{"formula": "amorphous Si0.77B0.14Y0.09O0.81N0.72", "xc": "r2SCAN+rVV10", "remark": "a learned potential made the glass", "mass density [g cm⁻³]": 2.928, "elastic modulus (E) [GPa]": 140, "average cation coordination": 4.02, "mean bond length [Å]": 1.745, "ΔE_form [eV per atom]": -2.02}